r²SCAN predicts that C1 N4 Sr4 (space group Pnma) has a shear modulus of 21 GPa and a Young's modulus (Y) of 55 GPa.
r2SCAN+rVV10 gives Nb3Au (space group Pm-3n) a shear modulus of 71 GPa and a Young's modulus (Y) of 190 GPa.
r2SCAN+rVV10 gives Cs2NaSbCl6 double perovskite (space group Fm-3m) a shear modulus of 13 GPa and a Young's modulus (Y) of 34 GPa.
r2SCAN+U+rVV10 predicts that Nb1 O8 Ti4 (space group Cm) has a shear modulus of 73 GPa and a Young's modulus (Y) of 178 GPa.